Computed values

Within HSE06@PBE, Cs$_{2}$LiMoF$_{6}$ (Fm$\bar{3}$m) is found to have a total magnetic moment per atom of 0.30 μB/atom.
Within LDA, NiCu$_{7}$ (C2/m) (+2.4% biaxial strain in the (001) plane, other dimensions held) is found to have a theoretical VBM–CBM gap of 0.00 eV.
Within r2SCAN, SrSe$_{2}$ (I4/mmm) is found to have an atomic volume of 30.9 A^3/atom.
Within PBEsol, CdSnMgO$_{3}$ (Pmm2) (at 12 GPa) is found to have an atomic volume of 12.0 A^3/atom.
Within BLYP, SrBi2O6 (P-31m) (remark: without LO-TO splitting) is found to have a top zone-centre optical mode of 499 1/cm.
Within PBE+D3(BJ), MgBrI (P3m1) (+0.8% uniaxial strain along [11-20]) is found to have a theoretical minimum direct energy gap of 3.223 eV.
Ag$_{2}$Cl (P$\bar{3}$m1) was studied in LDA, where its atomic volume equals 17.5 A^3/atom.
TiSi$_{3}$O$_{8}$ (R3m) (+3.38% shear strain between [0001] and [1-100]) was studied in LDA, where its E$_{strained}$ − E$_{unstrained}$ equals 1.866 meV/atom and its τ equals 0.953 GPa.
GeSnO4 (Cmmm) (+3% uniaxial strain along [010], other dimensions held) was studied in rigid-ion Morse (force field), where its minimum optical phonon frequency ω$_{min}$ at the Γ point (imaginary modes negative) equals 145.3 1/cm.
Within PBEsol, Al$_{4}$PAsSb$_{2}$ (Cm) (+2% biaxial strain in the (100) plane) is found to have an atomic volume of 26.1 A^3/atom.
Ga$_{2}$AlAs$_{2}$Sb (P3m1) was studied in LDA, where its elastic modulus C$_{44}$ equals 34.96 GPa, its Poisson's ratio ν$_{H}$ in the Hill approximation equals 0.256, its empirically estimated Vickers hardness equals 5.793 GPa, its polycrystalline longitudinal sound velocity equals 4.828 km s⁻¹, its polycrystalline transverse sound velocity equals 2.764 km s⁻¹ and its Debye temperature from elastic wave velocities equals 316.3 K.
Within PBEsol, Al$_{2}$CTe (R3m) is found to have a minimum optical phonon frequency ω$_{min}$ at the Γ point (imaginary modes negative) of 108.2 1/cm.